DFT results

Crystal, System, Theory, Remark, Result
amorphous In-Ga-Zn oxide (In:Ga:Zn = 1:2:1), "O atom (bonded to 2 In and 1 Ga; 3.17 Å from the defect) at interstitial H (charge -1; as a hydroxyl; nearest metals Ga at 2.4 Å, In at 2.5 Å, Ga at 3.0 Å, In at 3.3 Å and Ga at 3.3 Å)", r2SCAN, "such values missed their lab check; a learned potential made the glass; metals trap two of the electrons, and in HSE06 such forms are almost never as stable as charge +1; includes a lasting rearrangement of the glass", NQCC C_Q for ¹⁷O 5.04 MHz; quadrupolar asymmetry 0.64
amorphous InGaZnO₄ with a low mass density of 4.75 g cm⁻³, "O atom (bonded to 2 Ga and 1 Zn at 1.80 to 2.12 Å), defect-free, quenched sample 6", HSE06 on r²SCAN geometries, "such values missed their lab check; a learned potential made the glass; the sign means little, as η is near 1", NQCC C_Q for ¹⁷O 5.52 MHz
"In-Ga-Zn oxide (amorphous, 3:1:2 metal atomic ratio)", "O atom (bonded to 3 In and 1 Zn; 2.59 Å from the defect) at an O vacancy (charge 0; the missing O was bonded to 3 In; nearest metals In at 1.3 Å, In at 1.9 Å, In at 2.6 Å, In at 3.6 Å and Zn at 3.8 Å)", r2SCAN, such values missed their lab check; a learned potential made the glass, NQCC C_Q for ¹⁷O -2.45 MHz; quadrupolar asymmetry 0.72
non-crystalline In-Ga oxide of metal composition In:Ga = 3:1, "O atom (bonded to 3 In; to 4 In without the defect; 3.30 Å from the defect) at an O vacancy (charge 0; the missing O was bonded to 2 In and 1 Ga; nearest metals Ga at 1.6 Å, In at 2.2 Å, In at 2.6 Å, Ga at 3.0 Å and In at 3.6 Å)", HSE06 on r²SCAN geometries, such values missed their lab check; a learned potential made the glass, NQCC C_Q for ¹⁷O 3.73 MHz